r²SCAN gives 73.1SiO₂-12.6P₂O₅-7.2Na₂O-7.2BaO glass (mol%) (remark: a learned potential made the glass) a static relative permittivity ε_r of 5.07. r²SCAN gives amorphous Zn50Hf25Mg25 oxide (remark: a learned potential made the glass) a static relative permittivity ε_r of 14.1.